Within PBEsol on HSE06 geometries, Na on Mg's site next to interstitial H in MgO (Fm-3m) (charge -1, spin 1/2, about C3v symmetry, nucleus: Mg with 6 O at 2.05 to 2.11 Å, 3.55 Å from the atom with the most spin, mean of 3 alike) (remark: this charge is never the stable one) is found to have a ²⁵Mg nuclear quadrupole coupling constant of -2.46 MHz and a ∫(ρ↑ − ρ↓) dV over the atom's Voronoi cell of 0.003 electrons.

Mg on Ga's site next to Zn on Ga's site in wurtzite GaN (P63mc) (charge -1, spin 1/2, about C1 symmetry, nucleus: Mg with 4 N at 2.01 to 2.10 Å, part of the defect, 2.1 Å from the atom with the most spin) was studied in DD-PBE0 on HSE06 geometries, where its ²⁵Mg nuclear quadrupole coupling constant equals 8.00 MHz and its ∫(ρ↑ − ρ↓) dV over the atom's Voronoi cell equals 0.014 electrons.